Calculated properties

1. (101) face of alpha-cristobalite SiO$_{2}$ carrying 4.9 hydroxyls per square nanometre as single silanols, C atom (in C6H17N3Zr; bonded to 3 H and N; one of 5 alike) of the adsorbed product of the step O-Zr(NMe2)3* + H → O-Zr(NMe2)2(NMeCH2)* + H2 (earlier: Zr(NMe2)4 binds at O-H and loses NMe2 as HNMe2), 0.61 nm⁻² coverage: PBEsol ΔSCF on r²SCAN+rVV10 geometries (remark: not checked against measurements; the product may have lower forms) C 1s core-level binding-energy shift relative to C bonded to 3 H and N in gaseous Zr(NMe2)4, averaged over 8 such atoms -0.11 eV
2. Si dangling bond (backed by three C) with added O near the interface of nitrided SiO2 on the polar faces of 4H-SiC, 4H-SiC (0001) Si-face/SiO$_{2}$ after nitridation, interface 1, 0.7 Å into the 4H-SiC: HISS (remark: one site in one model; a lower structure may be missing; the passivant also bonds to other atoms; a nearby site is lower; a lower state of another sort isn't counted; the same calculation in HSE06 missed its lab check) defect level (+1/-1) above E$_{V}$ of 4H-SiC 0.09 eV
3. C (P6$_{3}$/mmc, no. 194), decohesion between adjacent (11$\bar{2}$0) planes, layered graphitic form, cut through a 1.23 Å gap between planes of atoms: r²SCAN+rVV10 unrelaxed E$_{sep}$ (opening δ = 0.15 Å) 0.622 J/m², unrelaxed E$_{sep}$ (opening δ = 0.3 Å) 2.016 J/m², unrelaxed E$_{sep}$ (opening δ = 0.45 Å) 3.716 J/m², unrelaxed E$_{sep}$ (opening δ = 0.5 Å) 4.303 J/m², unrelaxed E$_{sep}$ (opening δ = 0.6 Å) 5.472 J/m², unrelaxed E$_{sep}$ (opening δ = 0.8 Å) 7.680 J/m²
4. non-crystalline Ga-Zn oxide of metal composition Ga:Zn = 1:5, O atom (bonded to 4 Zn; 2.90 Å from the defect) at interstitial H (charge -1; as a hydroxyl; nearest metals Ga at 2.4 Å, Zn at 2.4 Å, Zn at 2.8 Å, Zn at 3.0 Å and Zn at 3.1 Å): DFT-r2SCAN (remark: not checked against measurements; a learned potential made the glass; metals trap two of the electrons, and in HSE06 such forms are almost never as stable as charge +1; includes a lasting rearrangement of the glass; without the cell's charged background, about 0.2 eV higher per unit of positive charge; with the core hole its sign may differ) initial-state O 1s binding energy relative to the average for oxygen in the defect-free film -0.05 eV, O 1s binding energy shift in the initial-state approximation, relative to the same atom without the defect -0.06 eV
5. beta-Si$_{3}$N$_{4}$ (P6$_{3}$/m, no. 176), complex formed by Hf substituting for Si and interstitial O, total magnetization (μB): 0 for q = 0, 1 for q = -1: DD-r²SCAN (remark: a lower electronic state was found; one charge is never the lowest (negative U); the carrier changes its orbital on the way; one vibration describes it poorly; such barriers missed their lab check, and real ones can be far lower) ΔE$_{b}$ for e⁻ capture (Marcus), initial charge state 0 0.07 eV, classical barrier to hole trapping by the defect in charge state -1, from configuration-coordinate curves 0.02 eV, Marcus barrier height for hole trapping at the defect with charge -1 0.00 eV
6. isolated Pd impurity on an outermost-layer site of the (111) surface of ferromagnetic Ni: BEEF-vdW on rescaled rev-vdW-DF2 geometries (remark: the same calculation in rev-vdW-DF2 missed its lab check on pure metals) substitution energy of Pd for Ni relative to solid Pd and ferromagnetic bulk Ni -0.23 eV, ΔE$_{seg}$ (this site minus the equivalent site at 4.0 Å depth) -0.51 eV
7. amorphous MgSiO3, reaction Si-O + H2 → Si-H + H-O of one molecule with one Si-O bond, at the bond with the lowest transition state found: PBE0-D3(BJ) on r²SCAN+rVV10 geometries (remark: barely checked against measurements; a learned potential made the glass; probably about 0.2 eV too low, to judge by coupled cluster on molecules; the search is unsure in glasses with a metal) reaction barrier measured from the molecule's most stable state beside the bond 1.44 eV
8. polar orthorhombic ZrO$_{2}$ (space group 29) with cation-site Nd at 6.25% and compensating O vacancies on 1.56% of the O sublattice, (001) thin film, in-plane biaxial strain -2%, one Zr$_{30}$Nd$_{2}$O$_{63}$ quasirandom supercell, homogeneous ferroelectric switching with the path passing through the tetragonal polymorph: DFT-r2SCAN (remark: the same calculation in r2SCAN+rVV10 missed its lab check; real films switch at far lower fields) E$_{c}$,int from the path's maximum slope, forward direction 8.3 MV/cm, ideal coercive field from the steepest point of the switching energy profile, backward 3.4 MV/cm
9. O-site-doped In$_{2}$O$_{3}$ (Ia-3) with [S]/([S] + [O]) = 1.04% (4.8×10²⁰ cm⁻³), neutral dopants on a regular lattice, r2SCAN cell of the dopant-free crystal: DFT-r2SCAN (remark: not checked against measurements) mean Δa/a$_{0}$ (free cell) 0.222 %, dopant lattice expansion coefficient β = (Δa/a)/N 4.65 Å³, theoretical E$_{g}$(strained) − E$_{g}$(unstrained) for the dopant-induced lattice strain alone -0.038 eV
10. monoclinic HfO$_{2}$ (P2$_{1}$/c, no. 14), complex formed by W substituting for Hf and an O vacancy, charge -1, spin 3/2, on the O site with 3 Hf at a mean 2.08 Å, about C1 symmetry, nucleus: W with 5 O at 2.02 to 2.68 Å, part of the defect and with the most spin: r²SCAN on HSE06 geometries (remark: transition-metal guests' couplings missed their lab check; the orbital term is left out, and may be large; the isotropic part lacks core polarization; in a test radical the isotropic part was over 25% off the all-electron value) b(¹⁸³W) (hyperfine tensor with A∥ = a + 2b) 1.34 MHz
11. amorphous InGaZnO4, Ga atom (neighbours O at 1.88, 1.92, 1.98, 2.03 and 2.04 Å; nearest metal Zn at 3.06 Å; 5.62 Å from the defect) at an O vacancy with one H 2.5 Å away (charge 0; as H on metal; the missing O was bonded to 2 In and 2 Zn; the metals nearest to the vacant site are In at 2.3 Å, Zn at 2.4 Å, Zn at 2.4 Å, In at 2.8 Å and Zn at 2.9 Å): LAK on r²SCAN geometries (remark: not checked against measurements; a learned potential made the glass; it may ionize in a larger cell; the isotropic part lacks core polarization; this form is never the stable one in HSE06) isotropic ⁶⁹Ga hyperfine interaction A$_{iso}$ 164 MHz, smallest-magnitude principal component of the ⁶⁹Ga HFC tensor 161 MHz, ⁶⁹Ga hyperfine coupling A$_{yy}$ (intermediate-magnitude principal value) 161 MHz, principal ⁶⁹Ga HFCC (largest in magnitude) 170 MHz
12. S-for-N substitution at a threefold N bonded to three Ga, close to the interface between SiO$_{2}$ and the polar faces of Al$_{0.25}$Ga$_{0.75}$N, interface 2 (SiO$_{2}$ on N-polar Al$_{0.25}$Ga$_{0.75}$N(000$\bar{1}$)), 1.1 Å into the Al$_{0.25}$Ga$_{0.75}$N: DFT-HSE06 (remark: one site in one model; not checked against measurements) passivation reaction energy (negative if exothermic) exchanging atoms with orthorhombic S8 and N2 molecules (Fermi level at mid-gap of Al0.25Ga0.75N) -0.95 eV
13. a 4-atom In cluster on Mo(110), with half a layer of O in threefold hollows (2×1), unreacted with the surface: r²SCAN+rVV10 (remark: this method missed its lab check) E(heaped or upright) − E(flat-lying) 0.63 eV
14. Al(CH$_{3}$)$_{2}$Cl* → Al(CH$_{3}$)Cl* + CH$_{3}$* on the (110) face of IrAl, Al/Ir-terminated, with 7.8 CH$_{3}$ nm⁻² preadsorbed, supercell area of 1.02 nm²: RPBE//rev-vdW-DF2 (remark: the barrier may be too high, as the path starts above the reactants' lowest state; a structure isn't fully relaxed) E$_{a}$,app (from the gas-phase reactant) 3.49 eV
15. sapphire (Al$_{2}$O$_{3}$), complex formed by La substituting for Al and Si substituting for Al, q = -1: DFT-r2SCAN (remark: such values missed their lab check, which had only other elements) Al 2p XPS binding energy shift from the pristine host (initial-state approximation, one atom 2.9 Å away from the defect center) -1.03 eV, Al 2p XPS binding energy shift from the pristine host (initial-state approximation, one atom 3.5 Å away from the defect center) -0.82 eV, Al 2p XPS binding energy shift from the pristine host (initial-state approximation, one atom 3.7 Å away from the defect center) -0.54 eV, Al 2p XPS binding energy shift from the pristine host (initial-state approximation, one atom 4.4 Å away from the defect center) -0.87 eV
16. non-crystalline Ga-Zn oxide of metal composition Ga:Zn = 1:1, O atom (bonded to 2 Ga and 2 Zn at 1.91 to 2.25 Å), sample 8, generated by quenching, no defect introduced: DFT-r2SCAN (remark: such values missed their lab check; a learned potential made the glass) ¹⁷O quadrupolar coupling constant C_Q 3.72 MHz, asymmetry parameter η of the electric field gradient tensor 0.52
17. rutile GeO2 (P42/mnm), As on Ge's site next to interstitial H, charge +1, spin 1/2, about C1 symmetry, nucleus: O with 2 Ge at 1.87 to 1.90 Å and 1 As at 1.97 Å, 1.97 Å from the atom with the most spin: DFT-HSE06 (remark: this charge is never the stable one) PAW-sphere p spin population of the atom 0.065 electrons
18. reaction Ti(CH3CH(CH2)O)(CH3CH(CH3)O)3* → Ti(CH3CH(CH3)O)3* + CH3CH(CH2)O* on Si/Ti-terminated Ti5Si3(0001): rev-vdW-DF2 (remark: this method puts whole depositions too far uphill; the program warned about an electronic state) reaction energy at infinite separation of the adsorbed species -1.02 eV
19. non-crystalline Ga-Zn oxide of metal composition Ga:Zn = 1:2, O vacancy with one H 2.1 Å away (charge 0; as H on metal; the missing O was bonded to 1 Ga and 3 Zn; the metals nearest to the vacant site are Ga at 1.7 Å, Zn at 2.1 Å, Zn at 2.4 Å, Zn at 2.4 Å and Zn at 3.3 Å): DFT-r2SCAN (remark: not checked against measurements; a learned potential made the glass; it may ionize in a larger cell; this form is never the stable one in HSE06) root-mean-square width of the entire electron spin resonance spectrum arising from indium, gallium and hydrogen hyperfine interactions 111.9 mT, RMS field spread σ$_{B}$ of the whole In, Ga and H EPR hyperfine pattern about its center of gravity (largest single-nucleus contribution excluded) 5.4 mT, spin-density participation ratio normalised to a cell of about 160 atoms 0.038
20. the aqueous cleavage of the Si-N bond of Si(NH2)2(OH)-NHSiH3 (a cluster model of silicon nitride) by acid hydrolysis with H3O⁺, 6 further explicit waters, etchant at 1 mol/L, associative path: r²SCAN-D4/SMD//B3LYP-D4 (remark: this method missed its lab check; the change with temperature is unreliable; probably overstates the barrier, as another protonated group would leave first; ωB97M-V's Si-N barriers are far below those from measured etch rates) log10 k (Eyring, per bond, k in s⁻¹, 80 °C, 1 M etchant) 4.1, log10 k (Eyring, per bond, k in s⁻¹, 160 °C, 1 M etchant) 5.8
21. polar orthorhombic Hf$_{0.5}$Zr$_{0.5}$O$_{2}$(111) thin film (space group Pca2_1) with platinum (111) top and bottom electrodes shorted together, 6 cation planes thick, ordered alloy, fcc Pt strained to fit the film, abrupt single-domain model, polarization counted from cubic fluorite, with 1/2 H added for each outermost cation at its top interface: PBEsol on r²SCAN+rVV10 geometries (remark: not checked against measurements; an electrode reconstructed; such voltages were far off in lab checks, mostly with the wrong sign) built-in bias from the top-minus-bottom electron barrier difference at zero electric displacement -0.22 V
22. GaP (F$\bar{4}$3m, no. 216), phosphorus recoil atom, 144-atom simulation box at 0 K, one trajectory at recoil energy 17.2 eV, 4 bonded Ga neighbours, knock-on along [0.17 -1 0.01] at 48° to the direction towards one of them, Ga atom 4.2 Å forward along the recoil axis and 1.6 Å off it: r²SCAN molecular dynamics PKA displacement at t = 435.99 fs 5.67 Å
23. non-crystalline In-Zn oxide of metal composition In:Zn = 5:1, O atom (neighbours Zn at 1.99 Å (which has 4 O), In at 2.09 Å (6 O), In at 2.18 Å (5 O), In at 2.41 Å (6 O); 2.6 Å from the defect) at interstitial H (charge -1; as H on metal; nearest metals In at 1.9 Å, In at 2.0 Å, In at 2.9 Å, In at 3.1 Å and In at 3.3 Å): LAK ΔSCF on r²SCAN geometries (remark: not checked against measurements; a learned potential made the glass; usually not the lowest form at this charge; includes a lasting rearrangement of the glass; without the cell's charged background, about 0.2 eV higher per unit of positive charge) core-electron binding energy shift ΔCEBE of O 1s from the O mean in the defect-free film -0.28 eV
24. aqueous [Ba(C2HO4)(H2O)7]⁺, tricapped trigonal prismatic, singlet, ligand bound by 2 carboxyl O, protonated at carboxyl O; ligand, in any protonation state: oxalate: B3LYP-D4/C-PCM with no outer waters shortest Ba–O bond distance to the ligand's carboxyl O 2.778 Å, d$_{max}$(Ba–O_carboxyl) 2.881 Å, r$_{min}$(Ba–O$_{water}$) 2.816 Å, d$_{max}$(Ba–OH2) 2.903 Å